Simulation summary

## WC-type HfS
BLYP results
calculated band gap: 0.00 eV

## Zn2Pd2La4BC (I4/mmm, no. 139)
DFT (r2SCAN) results
calculated band gap: 0.00 eV

## ZnAlAsS (R3m), +2% biaxial strain in the (10-10) plane
HSEsol results
calculated band gap: 1.86 eV

## BiAu (Cmcm, no. 63)
hybrid DFT (HSE06) results
calculated band gap: 0.00 eV